Calculated properties

Si hopping along O-Si⁴⁺-O in amorphous SiO2 with an oxygen vacancy (around 9: Si-O-Si 118° and 126°) by HSE06 => formation energy relative to the atom in crystalline Si 5.93 eV
germanium jump along Si(IV)-O-Si(IV) in amorphous SiO2 with a single O vacancy (across bridge 28, Si-O-Si bond angle of 136°) by r²SCAN (VASP, relaxed, arrangements: 3) => formation energy relative to the atom in crystalline Si 4.60 eV
S hopping along O-Si⁴⁺-S(for O) in amorphous SiO2, model A (around 79: Si-O-Si 137° and 138°) by HSE06 => formation energy relative to the atom in crystalline Si 0.79 eV, energy change in the hop -1.61 eV, migration barrier 1.11 eV